At the DFT-PBEsol level, Ag4In (space group I4/m) shows a bulk modulus of 107 GPa.

According to DFT-HSE06, La2AlGaO6 (space group No. 14) has a bulk modulus of 189 GPa.

At the SevenNet-l3i5 (machine-learned potential) level, Nb4W3Mo2 (space group No. 164) shows a bulk modulus of 223 GPa.

At the PET-MAD-S 1.6 (machine-learned potential) level, Zr2Ta2WC5 (space group C2/m) shows a bulk modulus of 252 GPa.

According to EAM (force field), Ni2AuCu (space group No. 99) has a bulk modulus of 120 GPa.

According to DFT-PBEsol, Ca2Sc2AlSe6 (space group C2/m) has a bulk modulus of 51 GPa.

At the PET-OMAD-S (machine-learned potential) level, LaPt2Zn2 (space group No. 139) shows a bulk modulus of 110 GPa.

At the DFT-PBEsol level, ZrIr2Co (space group C2/m) shows a bulk modulus of 267 GPa.

According to PET-MAD-S 1.6 (machine-learned potential), MgHgZn4Te6 (space group No. 8) has a bulk modulus of 43 GPa.

At the DFT-r2SCAN level, Co3IrAl2Ga2 (space group Pmmm) shows a bulk modulus of 192 GPa.

At the MACE-MPA-0 (machine-learned potential) level, MgGaVS3Se (space group No. 8) shows a bulk modulus of 28 GPa.

At the PET-MAD-S 1.6+D3(BJ) (machine-learned potential) level, Al2InGaSe2S2 (space group No. 8) shows a bulk modulus of 24 GPa.

At the SevenNet-0 (machine-learned potential) level, V3Cr3Pd2 (space group No. 155) shows a bulk modulus of 207 GPa.

According to DFT-r2SCAN, CsRbH2Br4 (space group No. 97) has a bulk modulus of 12 GPa.

According to SevenNet-0 (machine-learned potential), Sr2Mg5Ag5 (space group No. 47) has a bulk modulus of 46 GPa.

According to DFT-PBEsol, YbHCl (space group No. 129) has a bulk modulus of 53 GPa.